Computed values

crystal; space group; case; method; work function [eV]
Bi2InPd6; -; (10-10) slab, roughly 13 angstroms thick, using the ordered phase's crystallographic axes, outermost palladium atoms replaced by silver; hybrid DFT (HSE06); 4.21
HfBe2; P6/mmm, No. 191; (11-20) slab, 3.8 Å thick film; r2SCAN+rVV10; 4.29
MgZrPdZn; F-43m; (110) surface, 18.3 Å film; HISS; 3.90
SnAgMg; F-43m, No. 216; (1 1 0) slab, 18.2 Å thick film; MS-B86bl; 4.15